Simulation summary

Formula & System & Method & Remark & Isotropic C-13 hyperfine coupling of the atom with the most spin at charge state -2 [MHz] \\
\hline
interstitial C near the interface of nitrided SiO2 on the polar faces of 4H-SiC & 0.6 Å into the amorphous SiO2 from interface 2, the C face, (000-1), of 4H-SiC against nitrided SiO2, bonded to 1 C + 3 Si at charge +2, bonded to 1 C + 2 Si at charge -4 & HSE06 & one site in one model; its rebonding leaves an atom further out short of a bond; the defect moves or rebonds away from this site; this method missed its lab check & 17.6 \\